HfGeSiO6 (P2) by r2SCAN => theoretical density 3.864 g/cm^3, mean nearest-neighbour distance 1.689 angstrom, lattice constant a 5.313 angstrom, b 6.090 angstrom, c-axis length 5.604 angstrom, interaxial angle β in the conventional cell 117.2 deg
ordered Hf0.4Zr0.6N (C2/m) by r2SCAN => computed energy gap 0.00 eV